Computed values

Ba4N2FCl (R-3m); HSE; Debye temperature Θ_D from the average sound velocity 231.3 K
Y3ScP4 (No. 221); vdW-DF3-opt1; Debye temperature Θ_D from the average sound velocity 459.7 K
MgNi2Al (P4/mmm); AM05; Debye temperature Θ_D from the average sound velocity 454.2 K
TiNbMoAl (No. 99); GGA-PBEsol; Debye temperature Θ_D from the average sound velocity 438.7 K